Si at the Σ3 (110) twist grain boundary in bcc W, substituting for W, 4.69 solute atoms per nm²; r2SCAN meta-GGA; minimum Si-W internuclear distance: 2.61 Å; d_min(Si-Si): 2.74 Å; Bader partial charge on the Si solute: -0.41 e; extra boundary-normal displacement of the grains compared with the clean boundary (positive = expansion): -0.12 Å